Simulation summary

Calculations on O trapped at a vacancy of Si in TiSi2 (Fddd) with RPBE on rescaled r2SCAN geometries (remark: not checked against measurements) yield a log₁₀(N_vac/N_host) for a trapped O fraction of 0.5 at T = 100 °C of -26.6, a log₁₀(N_vac/N_host) for a trapped O fraction of 0.5 at T = 400 °C of -14.9 and a log₁₀(N_vac/N_host) for a trapped O fraction of 0.5 at T = 800 °C of -9.4.